| compound | symmetry | system | method | work function [eV] |
|---|---|---|---|---|
| AlTi7N8 | Fm-3m | (311) surface, ending in half a plane of N over 4 Ti | DFT-r2SCAN | 3.89 |